Computed values

Ca4ZnBi in P4mm, No. 99; r²SCAN+rVV10 (remark: doubtful); DOS near E_F (about ±0.2 eV): 0.455 states/eV per atom